Mn2SiGe (space group No. 4), (100) facet, 13.7 Å film
functional: GGA-PBEsol
⟨d_NN⟩: 2.340 Å
slab thickness between the outermost nuclei: 12.45 Å
min. internuclear distance: 2.290 Å

lithium bismuth iodide (LiBiI4) (space group No. 74), (110) facet, 12.5 Å film
functional: GGA-PBE
⟨d_NN⟩: 2.924 Å
slab thickness between the outermost nuclei: 10.57 Å
min. internuclear distance: 2.810 Å

Ga2Al2PN3 (space group No. 42), (110) facet, 9.5 Å film
functional: GGA-PBE
⟨d_NN⟩: 1.935 Å
slab thickness between the outermost nuclei: 8.705 Å
min. internuclear distance: 1.804 Å

CdHgSSe (space group No. 160), (11-20) facet, 4.2 Å film
functional: GGA-PBEsol
⟨d_NN⟩: 2.489 Å
slab thickness between the outermost nuclei: 2.694 Å
min. internuclear distance: 2.452 Å

TaWMo intermetallic (space group No. 42), (010) facet, 4.6 Å film
functional: GGA-PBE
⟨d_NN⟩: 2.618 Å
slab thickness between the outermost nuclei: 2.342 Å
min. internuclear distance: 2.548 Å

C49 TiSi2 (space group Cmcm), (001) surface, 8.9 Å film
functional: r²SCAN
⟨d_NN⟩: 2.462 Å
slab thickness between the outermost nuclei: 7.366 Å
min. internuclear distance: 2.345 Å

CoPt2Ni3 intermetallic (space group No. 12), (100) facet, 12.8 Å film
functional: GGA-PBE
⟨d_NN⟩: 2.538 Å
slab thickness between the outermost nuclei: 10.58 Å
min. internuclear distance: 2.508 Å

Ca2Bi intermetallic (space group No. 139), (001) facet, 8.5 Å film
functional: GGA-PBE
⟨d_NN⟩: 3.435 Å
slab thickness between the outermost nuclei: 5.652 Å
min. internuclear distance: 3.421 Å